{"compound": "orthorhombic BeHf", "space_group": "Cmcm, no. 63", "method": "hybrid DFT (HSE06)", "remark": "doubtful: it includes the strain energy of another functional's geometry", "heat of formation [eV atom⁻¹]": -0.09}
{"compound": "Cs3RbTe2", "space_group": "P-4m2", "system": "at 0.5 GPa", "method": "hybrid DFT (HSE06)", "calculated smallest valence-to-conduction band gap at the same k-point [eV]": 2.643}